orthorhombic La₃InS₆ in P2₁2₁2 by the study of doping limits (r2SCAN, against HSE06's band edges) → n-type doping limit below the conduction-band bottom -0.38 eV, p-type doping limit above the valence-band top 0.38 eV
CaTe in P63/mmc by the study of doping limits (r2SCAN+rVV10, against HSE06's band edges) → n-type doping limit below the conduction-band bottom -0.95 eV, p-type doping limit above the valence-band top -0.67 eV, higher doping limit -0.67 eV
orthorhombic CdAsP in I2₁2₁2₁ by the study of doping limits (r2SCAN, against HSE06's band edges) → n-type doping limit below the conduction-band bottom -0.38 eV, p-type doping limit above the valence-band top 0.00 eV
orthorhombic Tl₂Ca₂O₅ in Cmc2₁ by the study of doping limits (r2SCAN, against HSE06's band edges) → n-type doping limit below the conduction-band bottom -0.13 eV, p-type doping limit above the valence-band top 1.62 eV, lower doping limit -0.13 eV
Cd2TeS in I-42d by the study of doping limits (r2SCAN, against HSE06's band edges) → n-type doping limit below the conduction-band bottom -0.69 eV, p-type doping limit above the valence-band top -0.15 eV
Bi4In2S9 in P-3c1 by the study of doping limits (r2SCAN+rVV10, against HSE06's band edges) → n-type doping limit below the conduction-band bottom 0.10 eV, p-type doping limit above the valence-band top 0.29 eV, higher doping limit 0.29 eV
orthorhombic LaRhO₃ in Pnma by the study of doping limits (r2SCAN, against HSE06's band edges) → n-type doping limit below the conduction-band bottom 0.45 eV, p-type doping limit above the valence-band top -1.36 eV, lower doping limit -1.36 eV
triclinic LiGeS₂ in P-1 by the study of doping limits (r2SCAN, against HSE06's band edges) → n-type doping limit below the conduction-band bottom 1.08 eV
monoclinic CsIr(SO₄)₂ in C2/m by the study of doping limits (r2SCAN, against HSE06's band edges) → n-type doping limit below the conduction-band bottom 2.34 eV
orthorhombic Ba₂BiInS₅ in Cmc2₁ by the study of doping limits (r2SCAN+rVV10, against HSE06's band edges) → n-type doping limit below the conduction-band bottom 0.36 eV
tetragonal Ag₂CuAsSe₄ in I-4 by the study of doping limits (r2SCAN+rVV10, against HSE06's band edges) → n-type doping limit below the conduction-band bottom 0.16 eV, p-type doping limit above the valence-band top -0.31 eV, lower doping limit -0.31 eV
triclinic Li₃CuGa₄Si₈O₂₄ in P1 by the study of doping limits (r2SCAN, against HSE06's band edges) → n-type doping limit below the conduction-band bottom 3.58 eV